compound	symmetry	functional	remark	maximum zone-center phonon frequency (no LO-TO splitting) [cm^-1]
Ga$_2$Si$_2$O$_7$	C2/m, monoclinic	MACE-MPA-0 (machine-learned potential)	without LO-TO splitting	1182
FrRb$_2$TaTe$_4$	I-42m, tetragonal	PBEsol	without LO-TO splitting	210
MnFe$_2$Pt$_8$	C2/m, monoclinic	PBEsol	without LO-TO splitting	233
Rh$_3$Sn$_4$	C2/m, monoclinic	PBEsol	without LO-TO splitting	226
Nb$_3$MoRu$_2$	Cmmm, orthorhombic	PET-OMat-S (machine-learned potential)	without LO-TO splitting	243
Cu$_2$GeS$_2$Se	Imm2, orthorhombic	SevenNet-0 (machine-learned potential)	without LO-TO splitting	337
RaCd$_2$As$_2$	P-3m1, trigonal	PBEsol	without LO-TO splitting	163
Fe$_3$Pt	P6$_3$/mmc, hexagonal	MEAM (force field)	without LO-TO splitting	245
KInSbH	R3m, rhombohedral	PBEsol	without LO-TO splitting	1382
TiNb$_3$C$_3$	R3m, rhombohedral	PBEsol	without LO-TO splitting	689
Nb$_3$WMo$_8$	Immm, orthorhombic	PBEsol	without LO-TO splitting	267
Y$_2$CuAs$_2$	P6$_3$/mmc, hexagonal	PBEsol	without LO-TO splitting	258
V$_5$Al$_2$	C2/m, monoclinic	PET-OMat-S (machine-learned potential)	without LO-TO splitting	358
CsBeF$_3$	P2$_1$2$_1$2$_1$, orthorhombic	PBEsol	without LO-TO splitting	906
Cu$_3$Si$_2$	R-3m, rhombohedral	PET-OMat-S (machine-learned potential)	without LO-TO splitting	323
CrCo$_5$	Cm, monoclinic	MACE-MPA-0 (machine-learned potential)	without LO-TO splitting	238